## diamond cubic Si in Fd-3m, Pt on Si's site, charge -1, spin 1/2, about C1 symmetry, nucleus: Si with 4 Si at 2.35 to 2.36 Å, 3.73 Å from the atom with the most spin
DD-PBE0 on HSE06 geometries results
remark: not the lowest state that a search found; the ground state is unsure; the isotropic part lacks core polarization
isotropic ²⁹Si hyperfine coupling a: -30.0 MHz
axial ²⁹Si hyperfine coupling b (A∥ = a + 2b): -3.29 MHz

## beta-Ga2O3 in C2/m, Cr on Ga's site, charge +2, spin 1/2, on the Ga site with 4 O at a mean 1.84 Å, about Cs symmetry
PBEsol on HSE06 geometries results
net spin on all the Cr atoms: 0.89 electrons
net spin on all the Ga atoms: 0.04 electrons
net spin on all the O atoms: 0.07 electrons

## rupture of the silicon–carbon bond of the low-k organosilicate model compound SiF3-CH3 by the HF2⁻ anion in an aqueous medium, 1 further explicit water, etchant at 1 mol/L, an alternative to the lowest path found, associative path
ωB97M-V/SMD//B3LYP-D4 results
remark: this method missed its lab check; with so few waters the separated reactants lie too high, so the etchant seems too reactive
Gibbs energy barrier at 25 °C (largest rise from the reactants or any minimum reached first): 124.4 kJ/mol

## α-cristobalite SiO2(101) surface with a coverage of 4.9 F/nm², etch step (*O)2SiF2 + ClF3(g) → (*O)SiF3 + *OClF2 (ClF3 breaking the Si-O back bond; once the site has reacted with 1 HF), in-plane cell area of 1.63 nm²
HSE06-D3(BJ)//r2SCAN+rVV10 results
remark: not checked against measurements; other bonds change too
reaction energy (from the separated reactants to the product): -0.12 eV

## a-GaZnO (Ga:Zn = 1:5), O vacancy (charge +1; the missing O was bonded to 5 Zn; nearest metals Zn at 2.2 Å, Zn at 2.2 Å, Zn at 2.3 Å, Zn at 2.4 Å and Zn at 2.7 Å)
LAK on r2SCAN geometries results
remark: not checked against measurements; a learned potential made the glass; it may ionize in a larger cell; this form is never the stable one in HSE06
standard deviation of the whole ESR pattern from In, Ga and H hyperfine splittings: 2.0 mT
standard deviation of the whole ESR pattern from In, Ga and H hyperfine splittings (without the nucleus that adds most): 1.0 mT
participation ratio of the spin (as a share of a cell of about 150 atoms): 0.080

## amorphous TiO2 with 4.1 OH/nm², MoO2Cl2 adsorbed on a full inhibitor layer of butanethiol (bound by BuSH + OH* → C4H9S* + H2O; 2.7 per nm²), supercell area of 1.46 nm²
transition-state theory on HSE06-D3(BJ)//r2SCAN+rVV10 results
remark: not checked against measurements; one patch of a glass that a learned potential made; with estimated vibrations
Arrhenius activation energy of molecular desorption (400 °C): 1.46 eV
log10 of the rate constant of molecular desorption in s⁻¹ (250 °C): 3.8
log10 of the rate constant of molecular desorption in s⁻¹ (400 °C): 6.9
log10 of the rate constant of molecular desorption in s⁻¹ (550 °C): 8.9

## surface reaction AlI(ads) → Al(ads) + I(ads) on Al/Rh-terminated RhAl(110)
optB88-vdW//rev-vdW-DF2 results
remark: this method puts whole depositions too far uphill
reaction energy (each species adsorbed separately): 0.09 eV

## β-Si3N4 in P63/m, Ge on Si's site next to a vacancy of N, on the N site with 3 Si neighbours at a mean 1.74 Å, net spin 0 μB at charge -1 and 1 μB at charge -2, in a metastable form at charge -1
HISS results
remark: from an extrapolated curve; such barriers missed their lab check, and real ones can be far lower
classical capture barrier from the configuration-coordinate curves (electron capture at charge -1): 0.03 eV

## B-O bond-breaking step in the etching of borosilicate glass by aqueous HF + H3O⁺ (cluster model B(OH)2-OSi(OH)3), 1 M pre-complexed etchant, +3 explicit H2O, associative route
ωB97M-V/SMD//B3LYP-D4 results
remark: this method missed its lab check; in ωB97M-V/SMD it lies below a neighboring minimum, so is no barrier from that side
Gibbs energy of the second transition state relative to the separated reactants (H transfer, 25 °C): 10.0 kJ/mol

## the reaction CCHCHCCHCHCH2CO* + O* → CCHCHCCHCHCHCO* + OH* on Rh(211)
harmonic transition-state theory on RPBE//rev-vdW-DF2 results
log10 of the forward rate constant in s⁻¹ (200 °C, per site at unit coverages): -1.3
log10 of the forward rate constant in s⁻¹ (300 °C, per site at unit coverages): 1.2
log10 of the forward rate constant in s⁻¹ (400 °C, per site at unit coverages): 3.0
log10 of the backward rate constant in s⁻¹ (300 °C, per site at unit coverages): -0.5

## gas-phase dissociative electron attachment e⁻ + Si(OMe)3(OiPr) → Si(OMe)3⁻ + OiPr
B2GP-PLYP-D3(BJ)//ωB97X-D3(BJ) results
remark: not checked against measurements
thermochemical threshold energy at 0 K: 4.12 eV

## a-InGaZnO (In:Ga:Zn = 1:1:2), O atom (bonded to 2 In and 1 Ga; 2.46 Å from the defect) at interstitial H (charge -1; as H on metal; nearest metals Ga at 1.7 Å, In at 1.9 Å, Zn at 2.7 Å, In at 3.1 Å and Zn at 3.2 Å)
LAK on r2SCAN geometries results
remark: such values missed their lab check; a learned potential made the glass; usually not the lowest form at this charge
quadrupole coupling C_Q of ¹⁷O: 5.28 MHz

## cyclo[CH(SiH3)CHCHCHCH] adsorbed on Si/Ti-terminated C54-TiSi2(131) (axes a < b < c)
detailed balance with unit sticking on r2SCAN+rVV10//rev-vdW-DF2 results
remark: the same calculation in rev-vdW-DF2 missed its lab check on binding energies
log10 of the desorption rate constant in s⁻¹ (200 °C): -7.1
log10 of the desorption rate constant in s⁻¹ (300 °C): -2.5
log10 of the desorption rate constant in s⁻¹ (400 °C): 0.8

## wurtzite AlN with 8.33% Lu on the cation sublattice, (0001) film, -1% biaxial strain, one Al44Lu4N48 SQS
DFT-r2SCAN results
remark: not checked against measurements
static permittivity perpendicular to c (at fixed strain): 8.06
static permittivity along c (at fixed strain): 9.70

## anatase polymorph of TiO2 with substitution of 1 Ti by La and 1 O by F in every 8 formula units, lowest-energy configuration found, zero stress
DFT-PBEsol results
remark: the same calculation in r2SCAN+rVV10 missed its lab check; the rutile cell is partly reconstructed; these methods wrongly put other TiO2 phases below rutile
energy relative to the rutile phase: -67.8 meV per formula unit

## amorphous In2O3, H atom (neighbours In at 1.84 Å (which has 6 O), In at 1.97 Å (5 O), In at 2.18 Å (5 O); nearest O at 2.38 and 2.40 Å) at an O vacancy holding two H (charge 0; as two H on metals; the missing O was bonded to 4 In; nearest metals In at 2.0 Å, In at 2.2 Å, In at 2.3 Å, In at 2.6 Å and In at 3.7 Å)
LAK on r2SCAN geometries results
remark: such values missed their lab check, which had only other elements; a learned potential made the glass
quadrupole coupling C_Q of ²H: 0.049 MHz
field-gradient asymmetry η: 0.84

## reaction Cu(dmap)2* → Cu(CH3N(CH3)CH2C(CH3)O)(dmap)* + H* on Al-terminated θ-CuAl2(001) precovered with 3.8 CH3 per nm², 1.83 nm² cell, dmap: 1-dimethylamino-2-propoxide
rev-vdW-DF2 results
remark: the barrier may be too high, as the path starts above the reactants' lowest state; the surface itself rearranges; the layer rearranges into a higher form than its reference, and a lower one may exist; the search may have missed a lower arrangement of the layer
C-H distance in the transition state (breaking bond): 1.95 Å
magnitude of the transition state's imaginary frequency (rigid slab): 584 cm-1
net Bader charge on the adsorbate in the transition state: -2.75 e
zero-point correction to the forward barrier: -0.22 eV

## gaseous C2F5CH2OH⁺, doublet, cation of: 2,2,3,3,3-pentafluoro-1-propanol
ωB97X-D3(BJ) results
C-O bond length: 1.302 Å
O-H bond length: 0.974 Å
C-H bond length: 1.092 Å
shortest C-C bond length: 1.569 Å
longest C-C bond length: 1.954 Å
shortest C-F bond length: 1.290 Å

## gaseous ZnH(hmds), name: (bis(trimethylsilyl)amido)hydridozinc
PBE0-D3(BJ)//ωB97X-D3(BJ) results
remark: not checked against measurements; the ion is at best metastable
adiabatic electron affinity: 0.01 eV
anion vertical detachment energy: 1.13 eV

## NiAl in Pm-3m, no. 221, pure shear stress on the (123) plane in the [-1-11] direction
RPBE results
true shear stress (at 1.4% shear strain): 0.59 GPa
true shear stress (at 3.5% shear strain): 1.35 GPa
true shear stress (at 7% shear strain): 2.42 GPa
true shear stress (at 10.5% shear strain): 3.31 GPa
true shear stress (at 14% shear strain): 4.08 GPa
true shear stress (at 17.5% shear strain): 4.72 GPa

## amorphous Al2O3 with 7.2 OH/nm², reaction MoCl5 → MoCl4* + Cl* at a full inhibitor layer of ethanol (bound by EtOH + OH* → C2H5O* + H2O; 5.4 per nm²), supercell area of 1.11 nm²
optB88-vdW//r2SCAN+rVV10 results
remark: not checked against measurements; one patch of a glass that a learned potential made; the slab has a lower form
reaction energy (from the separated reactants to the adsorbed products): 0.18 eV

## monoclinic HfO2 in P21/c, no. 14, N substituting for O, most stable configuration of each charge state
DFT-r2SCAN results
remark: the supercell may bias an open shell's anisotropy; not checked against measurements
slope of the formation energy with tensile biaxial strain in the (001) plane (charge +2, Fermi level at the valence band top): -31 meV/%
slope of the formation energy with tensile strain under uniaxial stress along [100] (charge +2, Fermi level at the valence band top): 15 meV/%

## wurtzite Al0.75Sc0.25N:Si with 18.8% cation-site substitution and 6.25% of cation sites vacant for charge compensation, unstressed, disorder represented by a single Al24Sc12Si9N48 quasirandom cell
r2SCAN+rVV10 results
volume per cation site: 21.81 Å³
c/a ratio: 1.503
mean internal parameter u: 0.4066

## a-InGaZnO (In:Ga:Zn = 1:3:2), O atom (bonded to 1 In, 1 Ga and 2 Zn at 1.84 to 2.62 Å), defect-free quenched configuration #5
DFT-r2SCAN results
remark: such values missed their lab check; a learned potential made the glass
quadrupole coupling C_Q of ¹⁷O: -2.80 MHz
field-gradient asymmetry η: 0.68